Formula, Symmetry, System, Theory, E_strain [meV/atom], Axial stress under uniaxial loading (tensile positive) [GPa]
InMgBr2Cl, P4/mmm, uniaxial strain ε = +2% along [110], SevenNet-0 (machine-learned potential), 0.982, 0.550